First-principles data

When HfPbSi₂CGe₃ (Cm, no. 8) is calculated with MACE-MPA-0 (machine-learned potential), the bulk modulus is 52 GPa.
When Zn₆TeS₄Se (Cm, no. 8) is calculated with PET-OMAD-S+D3(BJ) (machine-learned potential), the bulk modulus is 74 GPa.
When BaAuGa₃ (I4mm, no. 107) is calculated with hybrid DFT (HSE06), the bulk modulus is 59 GPa.
When CaZnAuAl (Cmc2₁, no. 36) is calculated with DFT-PBEsol, the bulk modulus is 73 GPa.